Calculated properties

| Crystal | Case | Theory | Remark | Result |
|---|---|---|---|---|
| the reaction MoH2Cp2* → MoH2(Cp)* + (Cp)* on Mo(110) precovered with 1.7 (Cp) per nm² | 1.75 nm² cell | harmonic transition-state theory on optB88-vdW//rev-vdW-DF2 | the same calculation in rev-vdW-DF2 missed its lab check on clean surfaces' barriers; the barrier may be far too high, as the path may not begin at the reactant's lowest pose; may be too fast, as any rise to the separated fragments isn't counted | lg(k_fwd/s⁻¹) at 200 °C 3.1; lg(k_fwd/s⁻¹) at 300 °C 4.8; lg(k_fwd/s⁻¹) at 400 °C 6.1; log10 γ (reaction probability per gas-phase collision with the surface, no blocking by the layer, 300 °C) 0.0 |
| CH3CH2CHC(ads) → CH3CHCHC(ads) + H(ads) on the Ru(10-15) surface | - | harmonic transition-state theory on rev-vdW-DF2 | this method missed its lab check on barriers | lg(k_fwd/s⁻¹) at 200 °C 12.7; lg(k_fwd/s⁻¹) at 300 °C 12.7; lg(k_fwd/s⁻¹) at 400 °C 12.7; log₁₀(k_−1/s⁻¹), reverse step, per site with θ = 1 for each reacting adsorbate, T = 300 °C 6.6 |